- antipolar Pbca phase of ZrO2 with Al substituted on 18.8% of the cation sites and 4.69% of the O sites vacant for charge compensation, 0 GPa, Zr26Al6O61 quasirandom supercell, single configuration: HSE06 on r²SCAN+rVV10 geometries (remark: not checked against measurements) calculated energy gap (counting any defect levels) 5.1 eV